[r²SCAN+rVV10] clean Ag(111) surface after uptake of 27.8 O atoms/nm², reaction H2O(g) → O(surface) + H2(g), 0.86 nm² cell (remark: this method missed its lab check; a rebuilt layer, which a real surface needn't reach; the slab may be too thin): integral reaction energy at this coverage, averaged from zero coverage = 2.07 eV
[rev-vdW-DF2//r²SCAN+rVV10] silicon (110), monolayer hydrogen-terminated (one H per top Si atom), after 4.8 H per nm² are replaced by iodine, reaction H(surface) + 1/2 I2(g) → I(surface) + 1/2 H2(g), 1.25 nm² cell (remark: r2SCAN+rVV10 missed its lab check on metals): integral reaction energy at this coverage, averaged from zero coverage = -0.77 eV
[r²SCAN+rVV10] H-passivated Ge(110), one H per top Ge, with 0.7 nm⁻² O added by adsorption, reaction 1/2 O2(g) → O(surface), 1.36 nm² cell (remark: this method missed its lab check on metals): integral reaction energy at this coverage, averaged from zero coverage = -2.55 eV